First-principles data

orthorhombic Hf2ScPt2Ag3 (Amm2) by r2SCAN -> transverse speed of sound in a polycrystal 2.088 km/s, elastic Debye temperature 261.3 K
monoclinic ordered ZrSe0.5S0.5 (Pc) by SevenNet-0+D3(BJ) (machine-learned potential) -> transverse speed of sound in a polycrystal 2.734 km/s, elastic Debye temperature 345.0 K
orthorhombic CrNiMo2B2 (Pnc2) by PET-OMat-S (machine-learned potential) -> transverse speed of sound in a polycrystal 3.783 km/s, elastic Debye temperature 570.5 K
monoclinic MgCdHf2Pt3 (Pm) by PET-MAD-S 1.6 (machine-learned potential) -> transverse speed of sound in a polycrystal 1.766 km/s, elastic Debye temperature 222.4 K
Pd2Pt6In (Imm2) by r2SCAN -> transverse speed of sound in a polycrystal 1.908 km/s, elastic Debye temperature 256.6 K
monoclinic ordered PtI0.5BrCl1.5 (Cc) by PET-OMat-S+D3(BJ) (machine-learned potential) -> transverse speed of sound in a polycrystal 1.251 km/s, elastic Debye temperature 139.2 K
monoclinic Pd7CuAu (Cm) by r2SCAN -> transverse speed of sound in a polycrystal 1.925 km/s, elastic Debye temperature 263.2 K
orthorhombic ordered Sr0.5Ca0.5SeS (Pnc2) by SevenNet-l3i5 (machine-learned potential) -> transverse speed of sound in a polycrystal 2.413 km/s, elastic Debye temperature 275.6 K
monoclinic ordered Cu2ZrTe2.5S0.5 (Cm) by PET-OMAD-S (machine-learned potential) -> transverse speed of sound in a polycrystal 1.895 km/s, elastic Debye temperature 219.9 K
orthorhombic MgPt4Ni2Pd2 (Imm2) by MACE-MPA-0 (machine-learned potential) -> transverse speed of sound in a polycrystal 2.209 km/s, elastic Debye temperature 301.5 K
cubic Fe9Se7S (F-43m) by SevenNet-l3i5 (machine-learned potential) -> transverse speed of sound in a polycrystal 1.574 km/s, elastic Debye temperature 209.8 K
triclinic CsAgRuBr3Cl3 (P1) by PET-OMat-S (machine-learned potential) -> transverse speed of sound in a polycrystal 0.950 km/s, elastic Debye temperature 96.10 K
tetragonal Nb3MoAl4 (I4mm) by r2SCAN -> transverse speed of sound in a polycrystal 3.320 km/s, elastic Debye temperature 431.6 K
Zr3Hf2TiGe2P (Amm2) by PET-OMAD-S (machine-learned potential) -> transverse speed of sound in a polycrystal 2.903 km/s, elastic Debye temperature 364.9 K
orthorhombic BaSr4Ca (Amm2) by PET-OMAD-S (machine-learned potential) -> transverse speed of sound in a polycrystal 1.449 km/s, elastic Debye temperature 129.5 K
triclinic ordered Cs0.25Rb0.75Se3 (P1) by PET-OMat-S (machine-learned potential) -> transverse speed of sound in a polycrystal 1.016 km/s, elastic Debye temperature 101.7 K
TaV5Ni2 (P-4m2) by PET-OMat-S (machine-learned potential) -> transverse speed of sound in a polycrystal 3.268 km/s, elastic Debye temperature 457.4 K
orthorhombic ScNi2Pt2Au (Imm2) by PBEsol -> transverse speed of sound in a polycrystal 2.447 km/s, elastic Debye temperature 332.9 K
Li2AlPt3Pd6 (C2/m) by r2SCAN -> transverse speed of sound in a polycrystal 2.103 km/s, elastic Debye temperature 289.7 K
orthorhombic Ba3AlInO6 (Cmcm) by MACE-MPA-0 (machine-learned potential) -> transverse speed of sound in a polycrystal 2.631 km/s, elastic Debye temperature 343.8 K
Pb4CdS5 (Immm) by PBEsol -> transverse speed of sound in a polycrystal 1.925 km/s, elastic Debye temperature 220.6 K
trigonal Co6PdNi (P3m1) by PBEsol -> transverse speed of sound in a polycrystal 3.251 km/s, elastic Debye temperature 486.0 K
CoPt4 (I4/m) by PBEsol -> transverse speed of sound in a polycrystal 2.222 km/s, elastic Debye temperature 306.2 K
orthorhombic Ta2RuCoNi4 (Cmmm) by SevenNet-l3i5 (machine-learned potential) -> transverse speed of sound in a polycrystal 2.299 km/s, elastic Debye temperature 329.1 K
Ca3MgNb2N6 (P1) by SevenNet-0 (machine-learned potential) -> transverse speed of sound in a polycrystal 3.211 km/s, elastic Debye temperature 435.5 K
tetragonal Fe3PtNi3 (I4mm) by PBEsol (remark: doubtful: it relaxed to a cell whose proportions differ from the given one's by over 8%) -> transverse speed of sound in a polycrystal 2.625 km/s, elastic Debye temperature 388.2 K
orthorhombic ordered Mg0.875Zn0.125Se0.125Te0.875 (Pmm2) by PET-OMat-S (machine-learned potential) -> transverse speed of sound in a polycrystal 1.803 km/s, elastic Debye temperature 188.2 K
hexagonal Zr6AlGaP (P-6) by PET-OMat-S (machine-learned potential) -> transverse speed of sound in a polycrystal 2.989 km/s, elastic Debye temperature 364.5 K
Cd5Hg7S10Se2 (Pm) by PET-OMAD-S (machine-learned potential) -> transverse speed of sound in a polycrystal 1.499 km/s, elastic Debye temperature 170.9 K
tetragonal FeRuCo4Ga8 (P4/mmm) by PET-OMat-S (machine-learned potential) -> transverse speed of sound in a polycrystal 2.946 km/s, elastic Debye temperature 408.8 K
monoclinic Co4Ni4Cu5Ru (Pm) by SevenNet-0 (machine-learned potential) -> transverse speed of sound in a polycrystal 2.345 km/s, elastic Debye temperature 348.6 K
monoclinic ordered HgAl0.5In3.5Sb4Te (Pm) by PET-OMAD-S (machine-learned potential) -> transverse speed of sound in a polycrystal 1.791 km/s, elastic Debye temperature 183.7 K